Calculated properties

AlGaInAs3 in #156 was studied in PBE (remark: doubtful), where its elastic tensor component C44 equals 29.42 GPa, its Poisson's ratio (Voigt–Reuss–Hill average) equals 0.275, its H_V (empirical estimate) equals 4.602 GPa, its longitudinal wave velocity of the polycrystalline aggregate equals 4.576 km s⁻¹, its polycrystalline transverse sound velocity equals 2.549 km s⁻¹ and its Debye temperature (elastic) equals 286.2 K.

GaAuSc in #186 (-1.6% equibiaxial strain in (0001)) was studied in PBEsol, where its DOS within ~0.2 eV of E_F equals 0.685 states/eV per atom.

AuPt in #221 was studied in LDA (remark: doubtful: it includes the strain energy of another functional's geometry), where its structural energy difference relative to the Pm form equals 64.07 meV/atom.

Within LDA, Ni3CoSi8 in #47 (remark: doubtful) is found to have a DOS within ~0.4 eV of E_F of 0.198 states/eV per atom.

Within PBEsol, ordered In0.5Al0.5YN2 in #115 (remark: without LO-TO splitting) is found to have an ω_max(Γ) of 642 1/cm.

Mg4S3Te in Pm (+2.25% uniaxial strain along [010]) was studied in PW91, where its theoretical smallest direct gap equals 2.341 eV.

Within PBE+D3(BJ), ordered VS1.5Se0.5 in #187 is found to have a ΔE_f of -0.91 eV per atom.

In3P2Sb in #44 was studied in PBE+D3(BJ), where its theoretical electronic band gap equals 0.00 eV.

Within rev-vdW-DF2, alpha-GeSe in #62 is found to have an orientationally averaged effective hole mass (harmonic average) of 0.338 m0.

CaCdGeP2 in P63mc (+2% uniaxial strain along [11-20]) was studied in PBEsol (remark: without LO-TO splitting), where its ω_max(Γ) equals 302 1/cm.

Within vdW-DF, BiLi2AsF12 in #2 (remark: doubtful: it includes the strain energy of another functional's geometry) is found to have a ΔE_f of -2.27 eV per atom.

Within PET-OMAD-S (machine-learned potential), GaAl2As2Bi in #156 is found to have a K_0 of 54 GPa.

Within HSE06, a 2D sheet of CrSBr is found to have a largest local magnetic moment (spin contribution) of 3.027 μ_B.

Sn8CuAu in #21 was studied in MACE-MPA-0 (machine-learned potential) (remark: without LO-TO splitting), where its ω_max(Γ) equals 130 1/cm.

ordered Hf0.25Zr0.75O2 in #21 (+3% equibiaxial strain in (100)) was studied in PBEsol (remark: doubtful), where its orientationally averaged effective hole mass (harmonic average) equals 2.000 m0.

Measurements on ZrS2 (P-3m1) find a formation enthalpy of -135.3 kcal/mol (298 K). ZrS2 in #225 was studied in SevenNet-l3i5 (machine-learned potential), where its ΔE_f equals -1.29 eV per atom.